Simulation summary

Within DFT-r2SCAN, Hf2AuZn (space group P4/mmm) is found to have a calculated energy band gap of 0.00 eV.